trigonal Sc2InN3 [P-3m1, trigonal], (10-10) facet, 14.0 Å film
functional: PBEsol
ionization potential: 3.7 eV

InI [Cmcm], (010) surface, 18.6 Å film
functional: LDA
ionization potential: 4.6 eV

chalcopyrite Ga0.5Al0.5P, (110) facet, 7.7 Å film
functional: HSE06@PBE
ionization potential: 6.0 eV

chalcopyrite CuGaSe2 [I-42d], (110) surface, 5.9 Å film
functional: PBE+D3(BJ)
ionization potential: 5.3 eV